Simulation summary

r2SCAN meta-GGA predicts that the (101) surface of TaV2Mn3 (space group P4/mmm) (8.3 Å film) has a surface energy of 3.56 J/m². HSE06 hybrid DFT gives the (110) surface of MnRhCoSi (space group F-43m) (4.1 Å film) (remark: doubtful: it includes the strain energy of another functional's geometry) a surface energy of 1.78 J/m². r2SCAN meta-GGA gives PtNi4Cu4(110) (space group I4/mmm, No. 139) (film 10.7 angstroms in thickness) a surface energy of 2.15 J/m². PET-OMAD-S (machine-learned potential) gives Sc6S5(110) (space group C2/m, No. 12) (film 5.2 angstroms in thickness) a surface energy of 1.11 J/m². HSE06 hybrid DFT predicts that HfZrAg(110) (space group I4mm, No. 107) (film 11.3 angstroms in thickness) (remark: doubtful: it includes the strain energy of another functional's geometry) has a surface energy of 2.00 J/m². HSE06 hybrid DFT gives Pt3B2(10-10) (space group R-3c, No. 167) (film 3.4 angstroms in thickness) (remark: doubtful: it includes the strain energy of another functional's geometry) a surface energy of 1.39 J/m². EAM (force field) predicts that TaNi6Cu5(001) (space group P2/m, No. 10) (film 6.1 angstroms in thickness) has a surface energy of 1.44 J/m². DFT-LDA gives Sr2PtNiO6(11-20) (space group R-3, No. 148) (film 8.3 angstroms in thickness) (remark: doubtful: it includes the strain energy of another functional's geometry) a surface energy of 1.47 J/m².